Calculated properties

formula & space group & system & theory & remark & result \\
\hline
Ge/Ru(10-10) (single adatom) & - & - & RPBE & the same calculation in r2SCAN+rVV10 missed its lab check on barriers; the program warned about an electronic state; the slab's magnetism may be an artefact & lowest hopping diffusion barrier 0.465 eV; E_d (hopping, second easiest direction) 0.985 eV \\
amorphous oxide with a metal composition of In:Ga:Zn = 3:2:1 & - & In atom (bonded to 6 O; 3.81 Å from the defect) at an O vacancy (charge +2; the missing O was bonded to 4 In; nearest metals In at 2.4 Å, In at 2.4 Å, In at 2.6 Å, In at 2.7 Å and Ga at 3.3 Å) & HSE06 on r2SCAN geometries & such values missed their lab check, which had only other elements; a learned potential made the glass; includes a lasting rearrangement of the glass & ¹¹⁵In NMR quadrupolar coupling parameter C_Q -358 MHz \\
single La interstitial in densified amorphous SiO2 & - & +1 charge state, Fermi level at the middle of the gap, averaged over supercells using the most stable site in each & HSE06 on r2SCAN geometries & not checked against measurements; the glass is a bond-switching model & solution energy referenced to the isolated La atom -5.74 eV \\
wurtzite AlN with Zn on 12.5% of the cation sites and W on 4.17% of the cation sites & - & stress-free, one quasi-random Al40Zn6W2N48 cell, lowest unconstrained path found for polarization reversal in 48 formula units & HSE06 on r2SCAN+rVV10 geometries & not checked against measurements & barrier height for polarization switching 80.9 meV per formula unit \\
AlN & - & point defect C(Al), charge state +1 & HSE06 (partly with r2SCAN force constants) + T-matrix & not checked against measurements; the defect's scattering is probably a little low; a charged defect's resonance can depend on the cell's size & minimum resonant phonon-scattering frequency, sharp or broad, from the phase shifts δ(ω) 9.7 THz \\
hydroxylated (-111)-oriented monoclinic HfO2 surface with 2.3 × 10¹⁴ terminal and 2.3 × 10¹⁴ bridging OH per cm² & - & band of the bend of CH bonded to two C and Ru (the 5th highest in wavenumber of 6 such; 2 modes per cell) at the reacting site after the step O-H* + RuCp2 → O-Ru(C5H5)* + CpH, 1.3 nm² surface cell & r2SCAN+rVV10 & such values missed their lab check in r2SCAN+rVV10; the product may have lower forms & lowest harmonic frequency in the band 915 cm^-1; harmonic vibrational frequency of the band's highest mode 927 cm^-1 \\
ordered ZnSe0.25S0.75 & #215 & point defect Sb(S), ordered alloy & DD-RSH-CAM & this method missed its lab check on levels & emission linewidth at 300 K for electron capture by the 0 charge state 0.38 eV \\
MoO2(acac)2 adsorbed on Mo(321) precovered with 1.2 acac per nm² & - & 1.67 nm² cell, acac: acetylacetonate & r2SCAN+rVV10//rev-vdW-DF2 & the same calculation in rev-vdW-DF2 missed its lab check on clean surfaces; an adsorbed state may be short-lived & coverage-induced change in adsorption energy from the clean surface (positive if weaker) 1.01 eV \\
Ta & #229 & unsupported nanowire of diameter 2.04 nm with its axis along [100], made, periodic cell of 60 atoms, current parallel to the wire, at 300 K & r²SCAN & not checked against measurements & ballistic conductance 55.2 G₀; specific ballistic conductance G_b/A 1.30 ×10¹⁵ S/m²; area-normalized ballistic conductance relative to bulk 0.740; fraction of bulk conductivity at the same constant scattering time 0.572 \\
hafnon (HfSiO4) & - & Si(Hf)–N(O) pair, q = 0, S = 1/2, approximate Cs symmetry & r2SCAN on HSE06 geometries & - & combined contribution of all hafnium atoms to the net spin magnetisation -0.01 electrons; combined contribution of all nitrogen atoms to the net spin magnetisation 0.88 electrons; combined contribution of all oxygen atoms to the net spin magnetisation 0.14 electrons; combined contribution of all silicon atoms to the net spin magnetisation -0.01 electrons \\
tetragonal BaTiO3 & #99 & point defect Pb(Ba) & DD-RSH-CAM & the perfect host is probably unstable at 0 K; a further charge may be stable & only stable charge state q 0.00 e \\
reaction ZrCp2Cl2* → Zr(cyclo[CCHCHCHCH])CpCl2* + H* on Al-terminated D023-ZrAl3(110) & - & - & harmonic transition-state theory on r2SCAN+rVV10//rev-vdW-DF2 & the same calculation in rev-vdW-DF2 missed its lab check on barriers & log10 of the forward rate constant in s⁻¹ at 200 °C 4.8; log10 of the forward rate constant in s⁻¹ at 300 °C 6.1; log10 of the forward rate constant in s⁻¹ at 400 °C 7.1; common logarithm of the rate constant of the back reaction in s⁻¹ per site, at 300 °C and unit coverages 3.2; reactive sticking coefficient at 300 °C (log10) -2.6 \\
Ag & #225 & vacancy-trapped nitrogen, nitrogen uptake from NH3 with H2 evolution, at a site bordered by 5 Ag, counting the cost of creating the vacancy & r2SCAN+rVV10 on rescaled r2SCAN geometries & not checked against measurements; a site further from the vacancy may bind it more & solution energy without ZPE correction 4.89 eV; energy of solution corrected for zero-point vibrations using r2SCAN frequencies 4.43 eV \\
1:2:4 amorphous Ga-Sn-Zn oxide (Ga:Sn:Zn atomic ratio) & - & - & r²SCAN & a learned potential made the glass; not checked against measurements & 4-fold coordinated Ga fraction 60 %; 5-fold coordinated Ga fraction 38 %; 6-fold coordinated Ga fraction 2 % \\
hydroxyl-terminated α-Al2O3(0001) at a bridging OH coverage of 15.3 nm⁻² & - & Si atom (in ClHSi; bonded to H and Cl, and to 2 O of the surface) of the adsorbed product of the step O-H* + O-SiHCl2* → (O)2SiHCl* + HCl (earlier: SiHCl3 binds at O-H and loses Cl as HCl), surface coverage 0.73 nm⁻² & r2SCAN ΔSCF on r2SCAN+rVV10 geometries & not checked against measurements; the product may have lower forms & silicon 2p3/2 shift, final-state (screening) part, relative to Si bonded to H and 3 Cl in gaseous SiHCl3 -0.82 eV \\
•N≡Ga3 dangling bond with an added F, near the interface of SiO2 on polar-face Al0.25Ga0.75N & - & 1.1 Å deep in Al0.25Ga0.75N, interface 2, N-face (000-1) Al0.25Ga0.75N/SiO2 & r²SCAN & one site in one model; the defect moves or rebonds away from this site; the site was built around H, so may be tight; a lower structure may be missing; the passivant also bonds to other atoms; not checked against measurements & binding energy with respect to atomic F (positive = exothermic binding), q = +1 → +1 1.47 eV \\
amorphous InGaZnO4 of low density (4.75 g/cm³) & - & O atom (of a hydroxyl; neighbours Ga at 2.05 Å (which has 5 O), Zn at 2.15 Å (4 O), In at 2.33 Å (5 O); H at 0.972 Å; 0.97 Å from the defect) at interstitial H (charge +1; as a hydroxyl; nearest metals Ga at 2.4 Å, Zn at 2.6 Å, In at 2.7 Å, Ga at 3.2 Å and Zn at 3.3 Å) & HSE06 ΔSCF on r2SCAN geometries & a learned potential made the glass; includes a lasting rearrangement of the glass; without the cell's charged background, about 0.2 eV higher per unit of positive charge & O 1s binding energy relative to the average for oxygen in the defect-free film 1.52 eV \\
antipolar orthorhombic Pbca HfO2 with cation fractions of 3.12% strontium and 3.12% molybdenum & - & relaxed lattice parameters and positions (zero stress), one Hf30SrMoO64 SQS, no configurational averaging & LDA & not checked against measurements & min(a_pc, b_pc, c_pc) 4.961 Å; intermediate pseudocubic lattice parameter 5.014 Å; longest pseudocubic lattice constant 5.183 Å \\
gaseous BMe3(PH3) & - & name: trimethyl(phosphine)boron & binary-encounter-Bethe (BEB) theory on Hartree-Fock orbitals with an ωB97M-V threshold & not checked against measurements & electron-impact total ionization cross section (TICS) at 10 eV 0.0397 Å²; electron-impact total ionization cross section (TICS) at 12 eV 0.772 Å²; electron-impact total ionization cross section (TICS) at 15 eV 2.31 Å² \\
H-Ge(111) surface with each top Ge atom singly terminated & - & etch step (*Ge)GeH2Cl + HF(g) + H2O(g) → *GeH + GeH2ClF(g) + H2O(g) (HF breaking the last Ge-Ge back bond, with H2O as the proton's relay), cell area 1.25 nm² & transition-state theory on HSE06-D3(BJ)//r2SCAN+rVV10 with a ωB97M-V cluster correction & r2SCAN+rVV10 missed its lab check on barriers; a barrierless path may exist & decadic logarithm of the barrier-crossing rate constant in s⁻¹ from the adsorbed state at 25 °C -16.7; decadic logarithm of the barrier-crossing rate constant in s⁻¹ from the adsorbed state at 250 °C -5.0; decadic logarithm of the barrier-crossing rate constant in s⁻¹ from the adsorbed state at 600 °C 1.1 \\
amorphous oxide with a metal composition of In:Ga:Zn = 1:1:2 & - & Zn atom (bonded to 4 O; 3.97 Å from the defect) at interstitial H (charge +1; as a hydroxyl; nearest metals Ga at 2.5 Å, Zn at 2.6 Å, Ga at 2.7 Å, In at 2.7 Å and In at 2.8 Å) & HSE06 on r2SCAN geometries & such values missed their lab check; a learned potential made the glass; includes a lasting rearrangement of the glass & C_Q (e²qQ/h) of ⁶⁷Zn 20.2 MHz \\
a free-standing (100) film of 6 cation layers cut from polar orthorhombic (Pca21) Hf0.5Zr0.5O2 & - & polar axis c, Hf and Zr in alternate planes, 1×2 cell, bare, doped with 2 In for Hf and 1 O vacancy per 51 Å² cell, dopants in the outermost cation layer at the face with the lower vacuum level before doping & r2SCAN+rVV10 & not checked against measurements; the doped film is only metastable & mean change on doping in the bond vectors of cation layer 1, counted from the face with the higher vacuum level before doping 0.00 Å; mean change on doping in the bond vectors of cation layer 2, counted from the face with the higher vacuum level before doping 0.01 Å; mean change on doping in the bond vectors of cation layer 3, counted from the face with the higher vacuum level before doping 0.01 Å; mean change on doping in the bond vectors of cation layer 4, counted from the face with the higher vacuum level before doping 0.03 Å; mean change on doping in the bond vectors of cation layer 5, counted from the face with the higher vacuum level before doping 0.14 Å; mean change on doping in the bond vectors of cation layer 6, counted from the face with the higher vacuum level before doping 0.50 Å \\
F at an N vacancy near the interface of hexagonal BN with monolayer WSe2 & - & 1.9 Å into the h-BN from interface 1 & HISS & one site in one model; includes a wider rearrangement of the stack; its depth differs with its charge; not checked against measurements & binding energy with respect to atomic F (positive = exothermic binding), q = 0 → 0 6.20 eV; E_b (>0 bound, free F atom reference) at midgap E_F in ML WSe2 5.20 eV; binding energy of F relative to the free atom (positive = bound), Fermi energy at the conduction band edge of monolayer WSe2 6.11 eV \\
Ge-O bond breaking in the cluster Ge(GeH3)(OH)2-OGeH3, modelling the native oxide of germanium, by HF2⁻ in aqueous solution & - & 3 additional explicit water molecules, 1 M etchant, associative mechanism & ωB97M-V/SMD//B3LYP-D4 & this method missed its lab check & gas-phase electronic contribution to ΔG‡ at 25 °C -68.4 kJ mol⁻¹; continuum solvation contribution to the Gibbs energy of activation at 25 °C 40.8 kJ mol⁻¹; contribution of the zero-point energy change to the free energy of activation at 25 °C 8.6 kJ mol⁻¹; thermal correction to ΔH‡ at 25 °C (ZPE not included) -1.3 kJ mol⁻¹; activation entropy term −TΔS‡ at 25 °C 61.3 kJ mol⁻¹ \\
amorphous Ta2O5 with a surface OH density of 4.7 nm⁻² & - & C atom (bonded to 2 H, O and C) of intact adsorbed EtOH, surface coverage 0.79 nm⁻² & HSE06 ΔSCF on r2SCAN+rVV10 geometries & its lab check passed, but had no case like this; one small patch, and a learned potential made the glass; the surface is metastable, as it has a lower form & C 1s core-level binding energy (CLBE, from the surface's pre-adsorption vacuum level, aligned to one measured peak) 291.47 eV \\
molybdenum diffusion along the Σ9 (114)[1-10] symmetric tilt grain boundary in bcc W & - & - & RPBE & the same calculation in r2SCAN missed its lab check & Mo_W–V_W pair migration barrier along [1-10] 1.89 eV; Mo_W–V_W pair migration barrier along [22-1] 1.89 eV; molybdenum interstitial or interstitialcy migration barrier in the [1-10] direction 0.94 eV; molybdenum interstitial or interstitialcy migration barrier in the [22-1] direction 1.57 eV \\
TiO2-ended tetragonal SrTiO3(001) after HCl adsorption at 14.9 per nm² on the bare surface & - & reaction HCl(g) → HCl(surface, split or whole), 1.21 nm² supercell & r2SCAN+rVV10 & not checked against measurements; a rebuilt layer, which a real surface needn't reach & average reaction energy from zero to this coverage -1.03 eV; avg. reaction energy, initial coverage 9.9 nm⁻², final coverage as stated -0.52 eV \\
bixbyite In2O3 & #206 & point defect Ag(In), In site with O coordination number 6 and average bond distance 2.19 Å, supercell moment 1 μB for charge +1, 0 μB for charge 0, metastable atomic arrangement for charge +1 & HISS & the host also self-traps holes; such values missed their lab check & vertical emission energy for radiative hole capture at charge state 0 0.12 eV; Franck-Condon photoionization energy for hole release from charge +1 2.08 eV \\
gaseous BCl2(dmp) & - & name: dichloro(3-dimethylaminopropyl)borane & binary-encounter-Bethe (BEB) theory on Hartree-Fock orbitals with an ωB97M-V threshold & this method missed its lab check & maximum total ionisation cross section by electron impact 22.7 Å² \\
C(ads) on the (Al,Sc)-terminated (111) face of Al3Sc & - & C coverage 1.1 atoms/nm², lowest-energy site & rev-vdW-DF2 & - & minimum C–Sc interatomic distance 2.43 Å \\
one N atom on freestanding graphene with an SW defect & - & permeation TS & r2SCAN+rVV10 & bonds of the sheet break open & magnetic moment from the integrated net spin density 1 μ_B \\
isolated Mo(ads) on biaxially strained Al(111) (ε = −3%, compressive) & - & - & r2SCAN+rVV10 & this method missed its lab check on metal adatoms; the adatom is metastable, as it's lower once it enters or rearranges the surface; functionals disagree on its spin & ΔE_ads from the free atom (negative = exothermic) -2.652 eV \\